Calculated properties

Q: What does PBE0-D3(BJ)/SMD//B3LYP-D4 with 12 explicit outer waters give for the aqueous-phase conversion of [Au(C2H7NO)(H2O)3]³⁺ to [Au(C2H7NO)2(H2O)]³⁺ by uptake of neutral C2H7NO and loss of 2 H2O (ligand, in any protonation state: ethanolamine) (remark: the same calculation in ωB97M-V/SMD missed its lab check; the method's mean absolute error on like measurements is 3.3 log units)?
A: The log10 K_assoc at T = 25 °C is 11.9.

Q: What does r2SCAN with half a core hole give for an O atom (neighbours Ga at 1.83 Å (which has 5 O), Zn at 1.92 Å (4 O), Zn at 1.93 Å (3 O); 2.93 Å from the defect) at an O vacancy (charge 0; the missing O was bonded to 1 Ga and 3 Zn; nearest metals Zn at 1.4 Å, Zn at 1.8 Å, Zn at 1.8 Å, Ga at 3.2 Å and Zn at 3.2 Å) in amorphous oxide of Ga and Zn in the atomic ratio 1:2 (remark: such values missed their lab check; a learned potential made the glass; includes a lasting rearrangement of the glass)?
A: The O K-edge absorption onset shift relative to the same atom without the defect is 0.36 eV and the defect-induced shift of the same atom's O K-edge absorption centroid is 0.00 eV.

Q: What does RPBE give for a Ge dangling bond (backed by two Ge and one Si) near the interface of SiO2 on relaxed Si0.25Ge0.75(001) (0.5 Å into the Si0.25Ge0.75 from interface 2, total charge 0, reaction: Ge-H → bare Ge + H on a nearby anion) (remark: one path at one site in one model; the same calculation in HSE06 missed its lab check)?
A: The forward activation energy is 2.25 eV, the reverse reaction barrier is 0.47 eV and the energy of reaction (final minus initial state) is 1.78 eV.

Task: estimate the r2SCAN+rVV10//rev-vdW-DF2 result for the reaction (CH3)3CNH2* → CH3C(CH2)(CH3)NH2* + H* on Ru(0001) precovered with 2.9 CH2CHCH2 per nm² (1.02 nm² cell) (remark: the same calculation in rev-vdW-DF2 missed its lab check on clean surfaces' barriers).
Answer: activation energy from the adsorbed reactant 0.68 eV and change in transition-state energy from the clean surface, with both energies relative to the gas 0.57 eV

Q: What does B3LYP-D4/C-PCM with no outer waters give for [V(H2PO4)(OH)(H2O)4]+ (solvent: water) (octahedral, triplet, ligand bound by 1 phosphoryl O, protonated at phosphoryl O ×2; ligand, in any protonation state: phosphate)?
A: The bond distance between V and the ligand's phosphoryl O is 1.972 Å, the d(V–OH) is 1.834 Å, the shortest bond distance between vanadium and an aqua ligand is 2.103 Å and the longest V–OH2 bond length is 2.139 Å.

Q: What does r2SCAN give for an O atom (bonded to 2 In and 1 Ga; 2.85 Å from the defect) at interstitial H (charge -1; as H on metal; nearest metals In at 1.8 Å, In at 2.0 Å, Ga at 2.4 Å, Ga at 3.3 Å and Ga at 3.6 Å) in amorphous oxide of In and Ga in the atomic ratio 2:1 (remark: such values missed their lab check; a learned potential made the glass; usually not the lowest form at this charge)?
A: The C_Q(¹⁷O) is 5.31 MHz and the quadrupolar asymmetry parameter ηQ is 0.26.

Q: What does r2SCAN ΔSCF on r2SCAN+rVV10 geometries give for an N atom (in C16H40N4Ta, which has no bond to the surface; bonded to C and Ta) of reacted Ta(NtBu)(NEt2)3 (turned into C16H40N4Ta (with H from the slab, with no bond to the surface)) on β-Si3N4 (0001) with surface densities of 6.0 nm⁻² for OH and 6.0 nm⁻² for NH (coverage 0.67 per nm²) (remark: its lab check passed, but had no case like this; the surface is metastable, as it has a lower form; other products may be lower)?
A: The BE(N 1s) relative to E_vac of the surface prior to adsorption (single-line experimental calibration) is 402.84 eV, the ΔEB(N 1s) relative to the substrate line is 0.01 eV, the initial-state contribution to the N 1s core-level shift relative to the substrate peak is 0.22 eV and the ΔBE_final(N 1s) vs. substrate peak is -0.21 eV.

Task: estimate the ωB97X-D3(BJ) result for SiCl3F + HCl → SiCl4 + HF (gas-phase protonolysis).
Answer: ΔS_rxn at 298 K and 1 bar -13.3 J/(mol K) and ZPE contribution to the enthalpy of reaction 3.3 kJ mol⁻¹